Computed values

Crystal, Space group, Method, Formation energy [eV per atom]
BaMg3Cd2, P6/mmm, PBEsol, -0.20
rhombohedral RbInO2, "R-3m, #166", r²SCAN, -1.72
orthorhombic ZnC2N4H2, "Pnnm, #58", r2SCAN+rVV10, -0.06
orthorhombic CsBrF4, "Immm, #71", r²SCAN, -1.75
orthorhombic CoNiAs2, "Pnnm, #58", r²SCAN, -0.23
Ca2BrF2, I4/mmm, optB86b-vdW, -3.06
tetragonal Be2Th3Si2O4, "I4/mmm, #139", r²SCAN, -2.43
TlTcO4, P213, r2SCAN+rVV10, -1.45